Computed values

1. W2MoS4Te2 (space group Cm), two-dimensional crystal, thickness of 2 layers: HSE12s (remark: doubtful) electron affinity (EA) 3.2 eV